| Formula | Symmetry | Method | Remark | Result |
|---|---|---|---|---|
| Au₄In₃Si | Pmm2, no. 25 | DFT (r2SCAN) | - | reflectance (450 nm) 78 %; reflectance (550 nm) 78 %; reflectance (633 nm) 80 %; reflectance (650 nm) 79 % |
| half-Heusler NbRuSb | F4̄3m, no. 216 | DFT (r2SCAN) | - | electron density of states mass 0.67 m_e; effective density of conduction states at 300 K 1.4e+19 per cm³; distance to the next conduction band 1.18 eV; hole mass 0.69 m_e; hole density of states mass 2.8 m_e; effective density of valence states at 300 K 1.2e+20 per cm³ |
| L12 MnNi3 | Pm-3m | DFT (r2SCAN) | - | log moment slope with log volume 0.52; hydrostatic bulk modulus 189 GPa |
| Ca8Bi4H2O | I4/mmm | hybrid DFT (HSE06) | - | computed least direct gap 1.43 eV; computed band gap with spin-orbit coupling 0.78 eV; computed least direct gap with spin-orbit coupling 0.96 eV |
| Co₅Fe | C2/m, no. 12 | DFT (r2SCAN) | metallic, and in good metals electrons carry most of the heat | bulk over shear modulus 2.57; longitudinal sound speed 5.93 km/s; transverse sound speed 3.00 km/s; mean sound speed 3.37 km/s; Debye temperature 451 K; minimum lattice thermal conductivity 1.3 W/(m K) |
| CdHgO₈Re₂ | C2/m, no. 12 | r²SCAN+rVV10 shifted to the HSE06 gap | - | refractive index at long wavelengths 1.99; electronic permittivity 3.97; refractive index at 589 nm 2.06; birefringence at long wavelengths 0.020; birefringence at 589 nm 0.024; Abbe number 22 |
| Ag₄Sr₃Zn₂ | C2/m, no. 12 | DFT (r2SCAN) | - | states at the Fermi level per eV per atom of its element (Sr 4d) 0.60; states at the Fermi level per eV per atom of its element (Ag 4d) 0.029; states at the Fermi level per eV per atom of its element (Zn 3d) 0.005 |
| PbMgFe2O6 | R3 | r²SCAN+U | - | mean Bader basin volume (Pb) 13.8 Å³; mean Bader basin volume (Mg) 4.8 Å³; mean Bader basin volume (Fe) 7.8 Å³; mean Bader basin volume (O) 12.8 Å³ |